Computed values

compound, case, method, remark, highest harmonic wavenumber of H [cm-1], Bader charge of H [e]
H_i in amorphous InGaZnO4 generated with a cooling rate of 270 K/ps, "q = -1, d(H–Ga) = 1.80 Å, d(H–Zn) = 1.80, 1.97 Å, nearest H···O = 2.39 Å", r²SCAN, a learned potential made the glass; this method's wavenumbers just missed their lab check, 1471, -0.50